DFT results

Q: What does r2SCAN give for strontium copper gold germanide (Sr2CuAu3Ge4) [P-4m2]?
A: The unscreened Drude plasma frequency ħω_p is 5.13 eV, the lowest principal unscreened plasma frequency is 4.37 eV, the first (lowest) plasmon energy is 13.07 eV, the localised surface plasmon Q factor (−ε1/ε2) for 633 nm light is 0.68, the αs (opaque sample) is 38 % and the fraction of daylight transmitted by a 10-nm-thick film is 45 %.

Q: What does r2SCAN give for Ir3PtGe6 [R3]?
A: The N(EF) with SOC is 0.48 per eV per atom.

Task: estimate the r2SCAN+U result for Na2MgMn2O6 [R-3].
Answer: closest Mn–O contact distance 1.91 Å, closest Mg–O contact distance 2.04 Å and closest Na–O contact distance 2.37 Å

Task: estimate the r2SCAN+U result for potassium lithium plutonium chloride (K2LiPuCl6) [P2_1/c].
Answer: average Bader volume of K 21.7 Å3, average Bader volume of Li 3.9 Å3, average Bader volume of Pu 20.2 Å3 and average Bader volume of Cl 34.3 Å3

Task: estimate the r2SCAN result for strontium protactinium zirconium nitride (Sr3Pa2ZrN6) [C2/m].
Answer: average Bader charge of Sr 1.33 e, average Bader charge of Pa 2.36 e, average Bader charge of Zr 2.15 e and average Bader charge of N -1.81 e

Q: What does r2SCAN give for intermetallic Sr2Pd3GaSn4 [P-4m2]?
A: The N(EF) with SOC is 0.39 per eV per atom.

Q: What does HSE06 give for C24H24CuN6O8S2 [P-1]?
A: The calculated Eg (direct) is 2.56 eV.

As measured, Sr2SiS4 (monoclinic, P21/m) has a density of 3.23 g/cm³ (X-ray density).
Q: What does r2SCAN+rVV10 give for Sr2SiS4 [Pnma]?
A: The E_above_hull is 44 meV per atom, the atomisation energy per atom is 4.80 eV per atom and the density is 2.85 g/cm3.